{"formula": "Cs2LiYBr6", "sg": "#225", "xc": "evGW0@PBEsol", "theoretical band-gap energy [eV]": 6.7, "experiment": "band gap = 5.7 eV"}
{"formula": "LiTiPtIn", "sg": "F-43m", "xc": "DFT (LDA)", "theoretical band-gap energy [eV]": 1.1}
{"formula": "NbVMo4", "sg": "#65", "xc": "HISS", "theoretical band-gap energy [eV]": 0.0}
{"formula": "Cd4ZnHgSe6", "sg": "#8", "xc": "DFT-HSE06", "theoretical band-gap energy [eV]": 1.2}
{"formula": "ZrSe5", "sg": "#63", "xc": "optB88-vdW", "theoretical band-gap energy [eV]": 0.0}
{"formula": "Cd4Se2STe", "sg": "#65", "xc": "DFT-HSE06", "theoretical band-gap energy [eV]": 0.0}
{"formula": "Hf2ZrSSe5", "sg": "Cm", "case": "-1% biaxial strain in the (001) plane", "xc": "HSE06+D3", "theoretical band-gap energy [eV]": 1.0}
{"formula": "KTaO3", "sg": "#221", "xc": "PBEsol0", "theoretical band-gap energy [eV]": 4.2, "experiment": "band gap = 3.6 eV (perovskite)"}